Calculated properties

We ran a collision-limit estimate on r²SCAN-D4//PBE0-D3(BJ) on the gas-phase reaction ZnCl(NH2) → ZnCl + NH2 (remark: not checked against measurements) and found that its log10 k$_{∞}$ (s⁻¹), upper bound, 200 °C is -18.6, its log10 k$_{∞}$ (s⁻¹), upper bound, 300 °C is -12.3 and its log10 k$_{∞}$ (s⁻¹), upper bound, 400 °C is -7.9.
When the gas-phase reaction WOF4(OMe2) → WOF4 + Me2O is calculated with a collision-limit estimate on ωB97M(2)//PBE0-D3(BJ) (remark: not checked against measurements), the log10 k$_{∞}$ (s⁻¹), upper bound, 200 °C is 7.6, the log10 k$_{∞}$ (s⁻¹), upper bound, 300 °C is 9.4 and the log10 k$_{∞}$ (s⁻¹), upper bound, 400 °C is 10.6.
We ran a collision-limit estimate on CCSD(T)//PBE0-D3(BJ) on the gas-phase reaction WOF4(AsH3) → WOF4 + AsH3 (remark: not checked against measurements) and found that its log10 k$_{∞}$ (s⁻¹), upper bound, 200 °C is 12.0 and its log10 k$_{∞}$ (s⁻¹), upper bound, 300 °C is 12.7.
We ran a collision-limit estimate on PBE0-D3(BJ) on the gas-phase reaction Te(NMe2) → Te + NMe2 (remark: not checked against measurements; spin-orbit coupling is treated only roughly) and found that its log10 k$_{∞}$ (s⁻¹), upper bound, 200 °C is -4.0, its log10 k$_{∞}$ (s⁻¹), upper bound, 300 °C is -0.4 and its log10 k$_{∞}$ (s⁻¹), upper bound, 400 °C is 2.1.
When the gas-phase reaction MoF5(OiPr) → MoF5 + OiPr is calculated with a collision-limit estimate on ωB97M(2)//PBE0-D3(BJ) (remark: not checked against measurements), the log10 k$_{∞}$ (s⁻¹), upper bound, 200 °C is -11.9, the log10 k$_{∞}$ (s⁻¹), upper bound, 300 °C is -6.3 and the log10 k$_{∞}$ (s⁻¹), upper bound, 400 °C is -2.4.
We ran a collision-limit estimate on PBE0-D3(BJ) on the gas-phase reaction P(SiMe3)Cl2 → PCl2 + SiMe3 (remark: not checked against measurements) and found that its log10 k$_{∞}$ (s⁻¹), upper bound, 200 °C is -10.9, its log10 k$_{∞}$ (s⁻¹), upper bound, 300 °C is -5.7 and its log10 k$_{∞}$ (s⁻¹), upper bound, 400 °C is -2.0.
When the gas-phase reaction InH(NMe2)2 → InH(NMe2) + NMe2 is calculated with a collision-limit estimate on ωB97M-V//PBE0-D3(BJ) (remark: not checked against measurements), the log10 k$_{∞}$ (s⁻¹), upper bound, 200 °C is -7.5, the log10 k$_{∞}$ (s⁻¹), upper bound, 300 °C is -2.7 and the log10 k$_{∞}$ (s⁻¹), upper bound, 400 °C is 0.6.
We ran a collision-limit estimate on r²SCAN-D4//PBE0-D3(BJ) on the gas-phase reaction Li(acnac) → Li + acnac (acnac: 4-methylamino-3-penten-2-onato) (remark: not checked against measurements) and found that its log10 k$_{∞}$ (s⁻¹), upper bound, 200 °C is -28.7, its log10 k$_{∞}$ (s⁻¹), upper bound, 300 °C is -20.7 and its log10 k$_{∞}$ (s⁻¹), upper bound, 400 °C is -15.1.
When the gas-phase reaction TiCl(OH)3 → TiCl(OH)2 + OH is calculated with a collision-limit estimate on r²SCAN-D4//PBE0-D3(BJ) (remark: not checked against measurements), the log10 k$_{∞}$ (s⁻¹), upper bound, 200 °C is -31.2, the log10 k$_{∞}$ (s⁻¹), upper bound, 300 °C is -22.6 and the log10 k$_{∞}$ (s⁻¹), upper bound, 400 °C is -16.5.
We ran a collision-limit estimate on r²SCAN-D4//PBE0-D3(BJ) on the gas-phase reaction AlF3(thf) → AlF3 + THF (thf: tetrahydrofuran) (remark: not checked against measurements) and found that its log10 k$_{∞}$ (s⁻¹), upper bound, 200 °C is -0.4, its log10 k$_{∞}$ (s⁻¹), upper bound, 300 °C is 2.8 and its log10 k$_{∞}$ (s⁻¹), upper bound, 400 °C is 5.0.
When the gas-phase reaction GeMe3(OPh) → GeMe3 + OPh is calculated with a collision-limit estimate on r²SCAN-D4//PBE0-D3(BJ) (remark: not checked against measurements), the log10 k$_{∞}$ (s⁻¹), upper bound, 200 °C is -14.4, the log10 k$_{∞}$ (s⁻¹), upper bound, 300 °C is -8.5 and the log10 k$_{∞}$ (s⁻¹), upper bound, 400 °C is -4.3.
We ran a collision-limit estimate on CCSD(T)//PBE0-D3(BJ) on the gas-phase reaction As(vinyl)3 → As(vinyl)2 + vinyl (remark: not checked against measurements) and found that its log10 k$_{∞}$ (s⁻¹), upper bound, 200 °C is -12.3, its log10 k$_{∞}$ (s⁻¹), upper bound, 300 °C is -6.8 and its log10 k$_{∞}$ (s⁻¹), upper bound, 400 °C is -3.0.
When the gas-phase reaction Se(vinyl)Cl → SeCl + vinyl is calculated with a collision-limit estimate on r²SCAN-D4//PBE0-D3(BJ) (remark: not checked against measurements), the log10 k$_{∞}$ (s⁻¹), upper bound, 200 °C is -13.1, the log10 k$_{∞}$ (s⁻¹), upper bound, 300 °C is -7.6 and the log10 k$_{∞}$ (s⁻¹), upper bound, 400 °C is -3.8.
We ran a collision-limit estimate on ωB97M-V//PBE0-D3(BJ) on the gas-phase reaction Al(iPr)Cl2 → AlCl2 + iPr (remark: not checked against measurements) and found that its log10 k$_{∞}$ (s⁻¹), upper bound, 200 °C is -15.3, its log10 k$_{∞}$ (s⁻¹), upper bound, 300 °C is -9.3 and its log10 k$_{∞}$ (s⁻¹), upper bound, 400 °C is -5.1.
We ran a collision-limit estimate on ωB97M-V//PBE0-D3(BJ) on the gas-phase reaction LaCl2(OMe) → LaCl2 + OMe (remark: not checked against measurements) and found that its log10 k$_{∞}$ (s⁻¹), upper bound, 200 °C is -36.8, its log10 k$_{∞}$ (s⁻¹), upper bound, 300 °C is -27.2 and its log10 k$_{∞}$ (s⁻¹), upper bound, 400 °C is -20.5.
When the gas-phase reaction GaCl2(NC4H8) → GaCl2 + NC4H8 (NC4H8: pyrrolidino) is calculated with a collision-limit estimate on CCSD(T)//PBE0-D3(BJ) (remark: not checked against measurements), the log10 k$_{∞}$ (s⁻¹), upper bound, 200 °C is -15.5, the log10 k$_{∞}$ (s⁻¹), upper bound, 300 °C is -9.3 and the log10 k$_{∞}$ (s⁻¹), upper bound, 400 °C is -5.0.
When the gas-phase reaction TeCl → Te + Cl is calculated with a collision-limit estimate on CCSD(T)//PBE0-D3(BJ) (remark: not checked against measurements; spin-orbit coupling is treated only roughly), the log10 k$_{∞}$ (s⁻¹), upper bound, 200 °C is -12.7, the log10 k$_{∞}$ (s⁻¹), upper bound, 300 °C is -7.9 and the log10 k$_{∞}$ (s⁻¹), upper bound, 400 °C is -4.5.
We ran a collision-limit estimate on PBE0-D3(BJ) on the gas-phase reaction Zr(NMe2)3(OCH2CF3) → Zr(NMe2)3 + OCH2CF3 (remark: not checked against measurements) and found that its log10 k$_{∞}$ (s⁻¹), upper bound, 200 °C is -33.3, its log10 k$_{∞}$ (s⁻¹), upper bound, 300 °C is -24.0 and its log10 k$_{∞}$ (s⁻¹), upper bound, 400 °C is -17.4.
When the gas-phase reaction ScH3 → ScH2 + H is calculated with a collision-limit estimate on r²SCAN-D4//PBE0-D3(BJ) (remark: not checked against measurements), the log10 k$_{∞}$ (s⁻¹), upper bound, 200 °C is -15.1, the log10 k$_{∞}$ (s⁻¹), upper bound, 300 °C is -9.6 and the log10 k$_{∞}$ (s⁻¹), upper bound, 400 °C is -5.7.
We ran a collision-limit estimate on CCSD(T)//PBE0-D3(BJ) on the gas-phase reaction ZrCl3(OCH2CF3) → ZrCl3 + OCH2CF3 (remark: not checked against measurements) and found that its log10 k$_{∞}$ (s⁻¹), upper bound, 200 °C is -35.0, its log10 k$_{∞}$ (s⁻¹), upper bound, 300 °C is -25.5 and its log10 k$_{∞}$ (s⁻¹), upper bound, 400 °C is -18.8.
When the gas-phase reaction Cu(hfac)(PMe3) → Cu(hfac) + PMe3 (hfac: hexafluoroacetylacetonato) is calculated with a collision-limit estimate on ωB97M(2)//PBE0-D3(BJ) (remark: not checked against measurements), the log10 k$_{∞}$ (s⁻¹), upper bound, 200 °C is -5.2, the log10 k$_{∞}$ (s⁻¹), upper bound, 300 °C is -1.1 and the log10 k$_{∞}$ (s⁻¹), upper bound, 400 °C is 1.7.
When the gas-phase reaction W(tBu)Cl5 → WCl5 + tBu is calculated with a collision-limit estimate on ωB97M(2)//PBE0-D3(BJ) (remark: not checked against measurements; spin-orbit coupling is treated only roughly), the log10 k$_{∞}$ (s⁻¹), upper bound, 200 °C is 12.1.
When the gas-phase reaction WF4(OH)2 → WF3(OH)2 + F is calculated with a collision-limit estimate on ωB97M-V//PBE0-D3(BJ) (remark: not checked against measurements), the log10 k$_{∞}$ (s⁻¹), upper bound, 200 °C is -31.7, the log10 k$_{∞}$ (s⁻¹), upper bound, 300 °C is -23.2 and the log10 k$_{∞}$ (s⁻¹), upper bound, 400 °C is -17.3.
When the gas-phase reaction Ca(NEt2)2 → Ca(NEt2) + NEt2 is calculated with a collision-limit estimate on PBE0-D3(BJ) (remark: not checked against measurements), the log10 k$_{∞}$ (s⁻¹), upper bound, 200 °C is -10.3, the log10 k$_{∞}$ (s⁻¹), upper bound, 300 °C is -5.1 and the log10 k$_{∞}$ (s⁻¹), upper bound, 400 °C is -1.5.
When the gas-phase reaction Ta(NtBu)(NH2)3 → Ta(NtBu)(NH2)2 + NH2 is calculated with a collision-limit estimate on PBE0-D3(BJ) (remark: not checked against measurements), the log10 k$_{∞}$ (s⁻¹), upper bound, 200 °C is -27.1, the log10 k$_{∞}$ (s⁻¹), upper bound, 300 °C is -19.1 and the log10 k$_{∞}$ (s⁻¹), upper bound, 400 °C is -13.5.
We ran a collision-limit estimate on PBE0-D3(BJ) on the gas-phase reaction Ba(iPrCp)2 → Ba(iPrCp) + iPrCp (remark: not checked against measurements) and found that its log10 k$_{∞}$ (s⁻¹), upper bound, 200 °C is -18.9, its log10 k$_{∞}$ (s⁻¹), upper bound, 300 °C is -11.9 and its log10 k$_{∞}$ (s⁻¹), upper bound, 400 °C is -7.0.
We ran a collision-limit estimate on CCSD(T)//PBE0-D3(BJ) on the gas-phase reaction InH2(OEt) → InH(OEt) + H (remark: not checked against measurements) and found that its log10 k$_{∞}$ (s⁻¹), upper bound, 200 °C is -15.8, its log10 k$_{∞}$ (s⁻¹), upper bound, 300 °C is -10.1 and its log10 k$_{∞}$ (s⁻¹), upper bound, 400 °C is -6.2.
When the gas-phase reaction [Cu(NEtMe)]2 → 2 Cu(NEtMe) is calculated with a collision-limit estimate on ωB97M(2)//PBE0-D3(BJ) (remark: not checked against measurements), the log10 k$_{∞}$ (s⁻¹), upper bound, 200 °C is -9.9, the log10 k$_{∞}$ (s⁻¹), upper bound, 300 °C is -4.6 and the log10 k$_{∞}$ (s⁻¹), upper bound, 400 °C is -0.9.
We ran a collision-limit estimate on ωB97M(2)//PBE0-D3(BJ) on the gas-phase reaction MoCpMe(CO)3 → MoMe(CO)3 + Cp (remark: not checked against measurements; far from the other functionals) and found that its log10 k$_{∞}$ (s⁻¹), upper bound, 200 °C is -28.9, its log10 k$_{∞}$ (s⁻¹), upper bound, 300 °C is -20.2 and its log10 k$_{∞}$ (s⁻¹), upper bound, 400 °C is -14.0.
When the gas-phase reaction TaCl4(OEt) → TaCl4 + OEt is calculated with a collision-limit estimate on CCSD(T)//PBE0-D3(BJ) (remark: not checked against measurements), the log10 k$_{∞}$ (s⁻¹), upper bound, 200 °C is -25.1, the log10 k$_{∞}$ (s⁻¹), upper bound, 300 °C is -17.3 and the log10 k$_{∞}$ (s⁻¹), upper bound, 400 °C is -11.8.
We ran a collision-limit estimate on CCSD(T)//PBE0-D3(BJ) on the gas-phase reaction MoF5Cl → MoF5 + Cl (remark: not checked against measurements) and found that its log10 k$_{∞}$ (s⁻¹), upper bound, 200 °C is -2.9, its log10 k$_{∞}$ (s⁻¹), upper bound, 300 °C is 0.6 and its log10 k$_{∞}$ (s⁻¹), upper bound, 400 °C is 3.1.
We ran a collision-limit estimate on r²SCAN-D4//PBE0-D3(BJ) on the gas-phase reaction YCl2(SMe) → YCl2 + SMe (remark: not checked against measurements) and found that its log10 k$_{∞}$ (s⁻¹), upper bound, 200 °C is -21.3, its log10 k$_{∞}$ (s⁻¹), upper bound, 300 °C is -14.4 and its log10 k$_{∞}$ (s⁻¹), upper bound, 400 °C is -9.5.